Simulation summary

formula  symmetry  method  volume per atom [A^3/atom]
cubic MgPtGa  F-43m, no. 216  r2SCAN  18
tetragonal BeSiB$_2$P$_4$  I-4, no. 82  r2SCAN  14